First-principles data

HSE06 hybrid DFT predicts that a disordered solid solution of Cu$_2$HgGe$_{0.4}$Sn$_{0.6}$S$_4$ [I$\bar{4}$2m] has a calculated E$_g$ bowing factor of 0.04 eV. HSE06 hybrid DFT gives a disordered solid solution of PbSe$_{0.756}$S$_{0.244}$ [Fm$\bar{3}$m] a calculated E$_g$ bowing factor of -0.01 eV. HSE06 hybrid DFT gives a disordered solid solution of Ca$_3$Ge$_{0.381}$Sn$_{0.619}$O [Pm$\bar{3}$m] a calculated E$_g$ bowing factor of 0.01 eV. HSE06 hybrid DFT predicts that a disordered solid solution of Ba$_3$Bi$_{0.5}$Sb$_{0.5}$N [P6$_3$/mmc] has a calculated E$_g$ bowing factor of 0.01 eV. HSE06 hybrid DFT gives a disordered solid solution of Ag$_{0.2}$Cu$_{1.8}$ZnSnS$_4$ [I$\bar{4}$2m] a calculated E$_g$ bowing factor of 0.40 eV. HSE06 hybrid DFT predicts that a disordered solid solution of Cu$_2$HgSiSeS$_3$ [Pmn2$_1$] has a calculated E$_g$ bowing factor of 0.07 eV. HSE06 hybrid DFT gives a disordered solid solution of CdGe$_{0.25}$Si$_{0.75}$As$_2$ [I$\bar{4}$2d] a calculated E$_g$ bowing factor of 0.18 eV. HSE06 hybrid DFT gives a random alloy of CdGe0.5Si0.5As2 [I-42d] a calculated E$_g$ bowing factor of 0.16 eV. HSE06 hybrid DFT predicts that a random alloy of Cd0.375Mg0.625GeAs2 [I-42d] has a calculated E$_g$ bowing factor of 0.05 eV. HSE06 hybrid DFT gives a random alloy of Cu2HgSiSe2.5S1.5 [Pmn21] a calculated E$_g$ bowing factor of 0.02 eV. HSE06 hybrid DFT gives a disordered solid solution of AgInTe$_{0.75}$Se$_{1.25}$ [I$\bar{4}$2d] a calculated E$_g$ bowing factor of 0.29 eV. HSE06 hybrid DFT predicts that a disordered solid solution of Cd$_{0.125}$Mg$_{0.875}$GeAs$_2$ [I$\bar{4}$2d] has a calculated E$_g$ bowing factor of 0.18 eV. HSE06 hybrid DFT predicts that a random alloy of Bi2O2Te0.25Se0.75 [I4/mmm] has a calculated E$_g$ bowing factor of 0.36 eV. HSE06 hybrid DFT gives a random alloy of SrZnAs0.233Sb0.767F [P4/nmm] a calculated E$_g$ bowing factor of 0.10 eV. HSE06 hybrid DFT predicts that a random alloy of Cu2HgSiSe2S2 [Pmn21] has a calculated E$_g$ bowing factor of 0.13 eV. HSE06 hybrid DFT predicts that a random alloy of AgInTe1.5Se0.5 [I-42d] has a calculated E$_g$ bowing factor of 0.36 eV. HSE06 hybrid DFT gives a disordered solid solution of Cu$_2$HgGe$_{0.733}$Sn$_{0.267}$S$_4$ [I$\bar{4}$2m] a calculated E$_g$ bowing factor of 0.05 eV.